Task: estimate the r²SCAN result for Au2In3Sn [P-4m2].
Answer: formation energy per atom -0.3 eV per atom

Q: What does TM give for Au5In [P-62m] (remark: doubtful: it includes the strain energy of another functional's geometry)?
A: The formation energy per atom is -0.1 eV per atom.

Task: estimate the GGA-PBEsol result for Cs3H4KS4 [R3m].
Answer: formation energy per atom -0.8 eV per atom

Task: estimate the HSE result for As4BeCuGe2 [I-42m].
Answer: formation energy per atom -0.1 eV per atom